Within r²SCAN, La3Pt4Sb4 in #71 is found to have a Fermi-level density of states of 0.30 per eV per atom.
Sb2O5 in #15 was studied in r²SCAN, where its band gap pressure coefficient equals 43.8 meV/GPa, its calculated band-gap deformation potential dE_g/d ln V equals -6.58 eV, its calculated a_V (lowest direct gap) equals -6.66 eV and its bulk modulus B equals 150 GPa.
Within r²SCAN, Co3MnS4 in P-43m is found to have an average electron effective mass of 0.91 m_e.
Ba2Rh2Zn in #71 was studied in r²SCAN, where its plasma frequency ω_p equals 3.53 eV, its rms Fermi velocity ⟨v_F²⟩^(1/2) equals 5.64 ×10⁵ m/s, its electrical resistivity times electron MFP equals 23.5 ×10⁻¹⁶ Ω m², its minimum unscreened plasma frequency equals 3.07 eV, its Drude plasma energy (maximum over directions) equals 4.03 eV and its resistivity × MFP along the best axis equals 18.8 ×10⁻¹⁶ Ω m².
Within r²SCAN, Ca2Pd3Au4 in Fmmm is found to have a cell volume per atom of 18.9 A^3/atom.
Tl4PbI6 in #55 was studied in r2SCAN+rVV10, where its energy separation between the two highest valence bands equals 0.00 eV.
Within r²SCAN, CrFeRuGe in #216 is found to have a shear modulus μ of 126 GPa, a Young's modulus of 315 GPa, a Poisson ratio of 0.25, a calculated density of 9.38 g/cm3, a bulk modulus B of 210 GPa and a universal anisotropy of 0.18.
Within r2SCAN+rVV10, Ba2MnInSe5 in #36 is found to have a Ba-5d N(E_F) per eV per Ba atom of 0.038, a Mn-3d N(E_F) per eV per Mn atom of 0.51, an In-5s N(E_F) per eV per In atom of 0.005, an In-5p N(E_F) per eV per In atom of 0.009 and a Se-4p N(E_F) per eV per Se atom of 0.39.